Computed values

## hydroxylated wz-ZnO(0001) with 5.6 bridging OH per nm², reaction O-H* + In(acac)3 → O-In(acac)2* + Hacac (first ligand exchange), lateral cell area of 1.08 nm²
r²SCAN+rVV10 results
remark: a bond of the adsorbed molecule has already changed; the polar slab has an unscreened field
ZPE correction to the adsorption energy of the unreacted adsorbed state: 0.03 eV